Computed values

## tetragonal ScGaCu2Se4 (I-4)
r2SCAN results
remark: doubtful: it includes the strain energy of another functional's geometry
formation energy per atom: -0.85 eV per atom

## monoclinic WCrAgS4 (P2/m)
MACE-MPA-0 (machine-learned potential) results
G_VRH: 13.56 GPa
Young's modulus E in the Hill approximation: 36.96 GPa

## GeSi5N8 (Pm), +2.25% biaxial strain in the (001) plane, other dimensions held
LDA results
calculated bandgap energy: 3.59 eV

## monoclinic Zr2S2SeTe (Pm)
PBE+D3(BJ) results
DOS near EF (about ±0.4 eV): 0.388 states/eV per atom

## rhombohedral PbSn2Si (R3m), -1% uniaxial strain along [0001]
r2SCAN results
DOS near EF (about ±0.2 eV): 0.086 states/eV per atom
strain energy per atom: 0.842 meV per atom
tension-positive uniaxial stress: -0.803 GPa

## orthorhombic VTiSi2 (Pmmm)
PET-MAD-S 1.6 (machine-learned potential) results
volume: 13.6 Å³ per atom

## rhombohedral AlBiSb2Te6 (R3m)
rev-vdW-DF2 results
volume: 31.7 Å³ per atom

## FePt2Ni (P4/mmm), at 4.5 GPa
PBE results
DOS near EF (about ±0.2 eV): 0.843 states/eV per atom
mean magnitude of the group velocity on the Fermi surface: 3.459 10⁵ m/s
spin polarization near the Fermi level: -55.13 %
maximum atom-resolved spin moment: 3.148 Bohr magnetons
direction-averaged Drude plasma frequency: 5.983 eV
bare in-plane plasma frequency ωp,ab: 6.112 eV

## cubic ZrSrO3 (Pm-3m), at 5 GPa, started as Pmmm
rigid-ion Morse (force field) results
relative enthalpy ΔH vs. the Pm-3m polymorph: 0.00 meV per atom

## SnSi4C5 (I-4m2)
PBE results
volume: 11.5 Å³ per atom

## trigonal Sn3CGe2 (P3m1)
LDA results
formation energy per atom: 0.51 eV per atom

## Li3In (I4/mmm)
r2SCAN results
volume: 18.5 Å³ per atom

## tetragonal In3PAs2 (I-4m2)
LDA results
G_VRH: 29.52 GPa
Young's modulus E in the Hill approximation: 76.64 GPa
second-order elastic constant C11: 109.1 GPa
second-order elastic constant C12: 30.56 GPa
second-order elastic constant C13: 50.43 GPa
second-order elastic constant C33: 88.51 GPa

## rhombohedral Sc2O3 (R3m), -1.2% uniaxial strain along [11-20]
PBE results
calculated minimum vertical band gap: 3.546 eV
measured: unstrained Sc2O3 (bixbyite, Ia-3): band gap 6.3 eV

## In3GaSe3S (P3m1)
MACE-MPA-0+D3(BJ) (machine-learned potential) results
lowest optical phonon frequency at Γ (imaginary shown as negative): 21.25 1/cm

## cubic ZrO
WC results
calculated bandgap energy: 0.00 eV

## Cd2ZnS2Se (P3m1)
PBE results
remark: doubtful
average high-frequency dielectric constant: 6.704
zero-frequency electronic refractive index (directional average): 2.589

## tetragonal PbSc2SrO6 (P4/mmm)
MACE-MPA-0 (machine-learned potential) results
remark: without LO-TO splitting
top zone-centre optical mode: 606 1/cm

## orthorhombic Zn3Cd3C2Te2 (Cmm2)
PBE results
lattice constant a: 7.224 angstrom
lattice constant b: 8.286 angstrom
cell length c: 6.878 angstrom
density ρ: 6.555 g/cm^3
mean NN distance: 2.305 angstrom

## cubic Cd3Cu (Pm-3m)
PBEsol results
density ρ: 9.351 g/cm^3
mean NN distance: 2.930 angstrom
lattice constant a: 4.144 angstrom
average distance from the Cu site to its 12 nearest neighbors: 2.930 angstrom

## orthorhombic ordered Sn0.2Si0.3Ge0.5 (Imm2)
vdW-DF-cx results
volume: 24.4 Å³ per atom

## Ba2H3NO6 (P-62m), +2% uniaxial strain along [0001], other dimensions held
r2SCAN results
remark: doubtful
directionally averaged hole effective mass (harmonic mean): 1.484 m_0

## orthorhombic Mg4CdSSe4 (Imm2)
PBEsol+U results
volume: 25.8 Å³ per atom

## monoclinic NiCo2RuSi8 (Cm), +1.5% shear strain between [010] and [001]
PBE results
mean NN distance: 2.327 angstrom
shortest center-to-vertex distance in the Ni coordination polyhedron: 2.346 angstrom
longest center-to-vertex distance in the Ni coordination polyhedron: 2.394 angstrom

## rhombohedral LaSbRu2O6 (R3)
PBE results
volume: 12.4 Å³ per atom

## zinc-blende Sn0.5Ge0.5
GFN1-xTB (tight binding) results
K0: 65 GPa

## cubic LaCs3Br6 (Fm-3m)
PET-OMAD-S (machine-learned potential) results
remark: without LO-TO splitting
top zone-centre optical mode: 160 1/cm

## MnP-type NiGe
SCAN results
DOS near EF (about ±0.2 eV): 0.304 states/eV per atom

## NiBi2 (C2/m)
PBE results
volume: 24.4 Å³ per atom

## orthorhombic NbTaAsP (Imm2), -1.2% biaxial strain in the (010) plane
LAK results
DOS near EF (about ±0.2 eV): 0.127 states/eV per atom
strain energy per atom: 4.402 meV per atom
avg. in-plane stress (+ = tension): -3.515 GPa

## PbSe, ultrathin sheet, -1.2% biaxial strain in its plane
r2SCAN results
calculated bandgap energy: 1.64 eV

## Ga5AlN6 (Cm), -3.6% biaxial strain in the (001) plane
SevenNet-l3i5 (machine-learned potential) results
volume: 11.0 Å³ per atom